KHgScSe₃ (Cmcm) | r²SCAN+rVV10 (remark: without LO-TO splitting) | highest zone-center phonon 249 cm-1
ZrRhSb (F4̄3m) | r²SCAN+rVV10 (remark: without LO-TO splitting) | highest zone-center phonon 211 cm-1
NaBiF4 (R-3m) | PBE (remark: without LO-TO splitting) | highest zone-center phonon 412 cm-1
SrLa₂Ti₃O₁₀ (Cmcm) | r2SCAN (remark: without LO-TO splitting) | highest zone-center phonon 891 cm-1
Pb2HgO2F2 (C2/m) | r²SCAN+rVV10 (remark: without LO-TO splitting) | highest zone-center phonon 597 cm-1
TlTaWO₆ (Imma) | r2SCAN (remark: without LO-TO splitting) | highest zone-center phonon 967 cm-1
LaBi2O4I (P4/mmm) | r²SCAN+rVV10 (remark: without LO-TO splitting) | highest zone-center phonon 506 cm-1
LiHgB₃O₆ (P2₁) | HSE06 (remark: without LO-TO splitting) | highest zone-center phonon 1580 cm-1
Al₂VO₄(PO₄) (Amm2) | r2SCAN (remark: without LO-TO splitting) | highest zone-center phonon 1137 cm-1
BaMg2Sb2 (P-3m1) | r2SCAN (remark: without LO-TO splitting) | highest zone-center phonon 244 cm-1
HfTiO₄ (hafnium titanate) (Pnc2) | r2SCAN (remark: without LO-TO splitting) | highest zone-center phonon 809 cm-1
Lu₃(BO₃)(CO₃)₃ (R3̄c) | r2SCAN (remark: without LO-TO splitting) | highest zone-center phonon 1619 cm-1
TlBiO₂ (C2/c) | r2SCAN (remark: without LO-TO splitting) | highest zone-center phonon 562 cm-1
TaB2PO8 (R3) | r²SCAN+rVV10 (remark: without LO-TO splitting) | highest zone-center phonon 1210 cm-1
Ra₂ZnF₆ (Fm3̄m) | r2SCAN (remark: without LO-TO splitting) | highest zone-center phonon 452 cm-1
double perovskite K₂NaGaF₆ | r2SCAN (remark: without LO-TO splitting) | highest zone-center phonon 559 cm-1